DFT results

At the DFT-r2SCAN level, the (010) CaGeI4 surface in #65 shows a surface energy of 0.14 J/m2. According to DFT-r2SCAN, the (21-30) CaInN surface in #186 has a surface energy of 0.89 J/m2. At the r²SCAN+rVV10 level, the (010) MgHg2Se2S surface in #36 shows a surface energy of 0.40 J/m2. According to DFT-r2SCAN, the (010) CoOs2Au2Al4 surface in #63 (non-spin-polarized) has a surface energy of 1.08 J/m2. According to DFT-r2SCAN, the (010) ZrIrAu surface in #63 has a surface energy of 1.56 J/m2. According to r²SCAN+rVV10, the (107) platinum dibismuthide surface in #139 has a surface energy of 0.43 J/m2. According to r²SCAN+rVV10, the (001) GeSi7 surface in #121 (remark: may be polar) has a surface energy of 1.57 J/m2. According to DFT-r2SCAN, the (001) surface of Zr3N4 in Cmcm has a surface energy of 1.36 J/m2. At the r²SCAN+rVV10 level, the (011) surface of Mo4N3 in Imm2 shows a surface energy of 2.68 J/m2. According to r²SCAN+rVV10, the (010) Rb16K15InO8Cl16 surface in #8 has a surface energy of 0.14 J/m2. At the DFT-r2SCAN level, the (02-21) Ir4SiTe7 surface in #146 shows a surface energy of 0.69 J/m2. According to DFT-r2SCAN, the (102) chalcopyrite-type CuPN2 surface has a surface energy of 1.65 J/m2.